Calculated properties

Task: estimate the PBEsol on HSE06 geometries result for Te_O in m-ZrO2 (charge -1, spin 1/2, on the O site with 3 Zr at a mean 2.09 Å, about C1 symmetry, nucleus: Zr with 7 O at 2.04 to 2.30 Å, 3.07 Å from the atom with the most spin) (remark: hardly checked against measurements for such a metal; the orbital term is left out, and may be large; the isotropic part lacks core polarization).
Answer: axial ⁹¹Zr hyperfine coupling b (A∥ = a + 2b) -6.30 MHz